Calculated properties

* Si(100)-(2×1), with one H on each dimer atom, etch step H2O2(g) → H2O (near the surface, with no covalent bond to it) + O (on the site's own Si and its neighbour Si), with the surface's Si-Si (the named bond) parted (the first reaction of H2O2 near the Si-Si dimer bond of (*Ge)(*Si)(*SiH)SiH; Ge in place of one of the site's Si neighbours), 1.18 nm² cell: HSE06-D3(BJ)//r2SCAN+rVV10 (remark: r2SCAN+rVV10 missed its lab check on barriers; another bond may react more easily) activation energy from the adsorbed state 1.11 eV, ΔE<sub>TS</sub> (relative to the separated reactants) 0.91 eV, E<sub>b</sub>,rev 6.16 eV, overall activation barrier (maximum energy increase from any state to a subsequent one) 1.11 eV
* amorphous SiO<sub>2</sub> surface with an OH density of 4.1 nm⁻², reaction O-H* + GaCl3 → O-GaCl2* + HCl, supercell area of 1.45 nm²: rev-vdW-DF2//r2SCAN+rVV10 (remark: r2SCAN+rVV10 missed its lab check on barriers; one patch of a glass that a learned potential made; the adsorbed and transition states count from slightly different forms of the surface; the reference surface relaxed to a lower form; the slab has a lower form) activation barrier from the adsorbed state 0.79 eV
* amorphous Si<sub>3</sub>N<sub>4</sub>, surface groups: 4.3 NH<sub>2</sub>/nm² + 4.3 NH/nm², reaction N-H* + PH2(tBu) → N-PH2* + isobutane (PH2(tBu) = (tert-butyl)phosphine), supercell area of 1.16 nm²: r2SCAN+rVV10 (remark: this method missed its lab check on barriers; its edge-sharing tetrahedra may be unusually reactive; one patch of a glass that a learned potential made; the slab has a lower form) activation barrier from the adsorbed state 2.73 eV, saddle-point energy relative to the isolated reactants 2.20 eV
* Si(001)-(2×1):H surface, apart from the reacting sites, reaction SiH3CH3(g) → SiH3* + CH3* (dissociative adsorption; SiH3 goes to the Ge atom and CH3 to the Si atom) at the two atoms of one dimer (bare Si and bare Ge), surface supercell of 2.36 nm²: RPBE//r2SCAN+rVV10 (remark: r2SCAN+rVV10 missed its lab check on barriers) activation energy from the adsorbed state 1.41 eV, energy of the transition state above the separated reactants 1.54 eV, energy barrier of the reverse step 2.95 eV, effective energy barrier (largest climb from any state to any later state on the path) 1.54 eV
* (2×1)-reconstructed Ge(100) surface with each dimer atom capped by a single H, etch step (*Ge)2(*GeH)GeH + HF(g) + NH3(g) → (*Ge)2(*GeH)GeF + H2(g) + NH3(g) (HF replacing H, with NH3 as the proton's relay), in-plane cell area of 1.28 nm²: RPBE//r2SCAN+rVV10 (remark: r2SCAN+rVV10 missed its lab check on barriers) activation energy from the adsorbed state 1.09 eV, ΔE<sub>TS</sub> vs. isolated reactants 0.92 eV, reverse activation energy relative to the adsorbed products 1.12 eV
* clean amorphous HfO<sub>2</sub> surface, etch step *HfF + HF(g) → *HfF-F + H (on 1 O) (HF splitting its H-F bond; once the site has reacted with 1 HF), cell area 1.19 nm²: ωB97M-V//r2SCAN+rVV10 (remark: not checked against measurements; one patch of a glass that a learned potential made) activation energy from the adsorbed state 0.43 eV, ΔE<sub>TS</sub> (relative to the separated reactants) -0.14 eV, E<sub>b</sub>,rev 0.39 eV
* clean molybdenum (110) surface, reaction MoO2Br2 → MoOBr2* + O*, supercell area of 1.12 nm²: rev-vdW-DF2//r2SCAN+rVV10 (remark: r2SCAN+rVV10 missed its lab check on barriers; a higher saddle may lie on the way; a structure isn't fully relaxed; an unconfirmed saddle; the adsorbed molecule has a nearly broken bond) activation barrier from the adsorbed state 0.10 eV
* amorphous Al2O3 with 7.2 OH per nm², reaction Hf(OtBu)4 → Hf(OtBu)3* + OtBu* (Hf(OtBu)4 = tetrakis(tert-butoxo)hafnium), 2.22 nm² cell: HSE06-D3(BJ)//r2SCAN+rVV10 (remark: r2SCAN+rVV10 missed its lab check on barriers; includes a surface proton's move; one patch of a glass that a learned potential made; the saddle may be that of another motion; the slab has a lower form) activation barrier from the adsorbed state 0.86 eV
* bare TiN(100), reaction [C4H10O3P]* + Ru(PhEt)(Et-chd) → [C4H10O3P]Ru(PhEt)* + Et-chd (Ru(PhEt)(Et-chd) = (1-ethyl-1,4-cyclohexadiene)(ethylbenzene)ruthenium) at a full inhibitor layer of butylphosphonic acid (bound by BuPO3H2 → PC4H10O3* + ½ H2; 5.6 per nm²), less one molecule per cell,, 1.78 nm² cell: rev-vdW-DF2//r2SCAN+rVV10 (remark: not checked against measurements; from a constrained structure, not a true saddle; its electronic state is in doubt) activation barrier from the adsorbed state 6.08 eV